Simulation summary

H-passivated Si(100)-2×1 surface (one H per dimer atom) relative to amorphous SiO₂ with 4.1 OH groups per nm², initial uptake of RuO4 with no inhibitor, partial pressure of the precursor: 10 Pa by transition-state theory on HSE06-D3(BJ)//r²SCAN+rVV10 (no better than guessing on published processes) (remark: r2SCAN+rVV10 missed its lab check on sticking probabilities; first steps on ideal surfaces, not a film's selectivity; one patch of a glass that a learned potential made; the limits are for a further step that takes 1 s or no time; the slab has a lower form; this approach missed its lab check on selectivity; uptake on H-terminated Si may be too high) → log10 relative uptake rate (H-terminated Si vs. SiO₂, 150 °C, lower limit) 13.4, log10 relative uptake rate (H-terminated Si vs. SiO₂, 250 °C, lower limit) 11.6, log10 relative uptake rate (H-terminated Si vs. SiO₂, 350 °C, lower limit) 10.4, log10 uptake rate ratio (H-terminated Si/SiO₂, 150 °C, upper bound) 25.0, log10 uptake rate ratio (H-terminated Si/SiO₂, 250 °C, upper bound) 23.3, log10 uptake rate ratio (H-terminated Si/SiO₂, 350 °C, upper bound) 22.2